## ordered Ta0.5Nb0.5Al3 (space group C2/m), neutral V_Al (next to 8 Al, 2 Nb and 2 Ta), supercell size: 24 atoms, reference: pure elements
PBE results
remark: doubtful: it includes the strain energy of another functional's geometry
formation energy E_f: 2.13 eV